Computed values

Y6GaSe2S3 (C2/m)
functional: r2SCAN+rVV10
formation energy: -2.0 eV atom⁻¹

triclinic SnCdAg₂Te₂Se₂ (P1), (011) facet
functional: r2SCAN
surface energy per unit area: 0.3 J/m^2